DFT results

formula	space group	method	remark	Nb2Br5Cl3–Ta2Br5Cl3 mixing energy (Cm endmembers as reference) [meV per atom]
TaNbBr5Cl3	P1	r²SCAN+SOC	doubtful: it includes the strain energy of another functional's geometry	-3.283